compound & system & functional & remark & per-atom energy with the bulk metal as zero [eV] & E$_{b}$/n relative to isolated gas-phase atoms (positive = bound) [eV] \\
\hline
adsorbed Rh2 cluster on fully passivated Si(100)-(2×1) with one Si–OH and one Si–H bond per dimer and every OH on the same side of the dimer row & lowest energy found, reactions with the surface allowed & r2SCAN+rVV10 & this method missed its lab check; an atom lies within the surface; it reacts with the surface, and a lower structure may well be missing & 0.66 & 5.13 \\